Within PBEsol on HSE06 geometries, an oxygen divacancy (v_O–v_O) in beta-Ga2O3 [C2/m, No. 12] (charge +1, spin 1/2, on the O site with 3 Ga at a mean 1.91 Å and the O site with 3 Ga at a mean 1.87 Å, about C1 symmetry, nucleus: Ga with 5 O at 1.91 to 2.04 Å, 3.34 Å from the atom with the most spin) (remark: this charge is never the stable one; the isotropic part lacks core polarization) is found to have an isotropic hyperfine parameter a(⁶⁹Ga) of 295 MHz and an axial hyperfine coupling constant b of ⁶⁹Ga (with A∥ = a + 2b) of 13.3 MHz. Within DD-PBE0 on HSE06 geometries, Ga-site Fe paired with Ga-site Be (Fe_Ga–Be_Ga) in wurtzite GaN (charge 0, spin 3, about C1 symmetry, nucleus: Ga with 4 N at 1.94 to 1.96 Å, 3.22 Å from the atom with the most spin) (remark: a state with opposed spins is lower; not HSE06's ground state; the isotropic part lacks core polarization) is found to have an isotropic hyperfine parameter a(⁶⁹Ga) of 6.45 MHz and an axial hyperfine coupling constant b of ⁶⁹Ga (with A∥ = a + 2b) of 0.87 MHz. A missing As atom paired with Ga-site Sn (v_As–Sn_Ga) in zinc-blende AsGa (charge +1, spin 1/2, about Cs symmetry, nucleus: Ga with 4 As at 2.45 to 2.46 Å, 4.13 Å from the atom with the most spin, mean of 2 alike) was studied in PBEsol on HSE06 geometries (remark: this charge is never the stable one; the isotropic part lacks core polarization), where its isotropic hyperfine parameter a(⁶⁹Ga) equals 126 MHz and its axial hyperfine coupling constant b of ⁶⁹Ga (with A∥ = a + 2b) equals 5.19 MHz.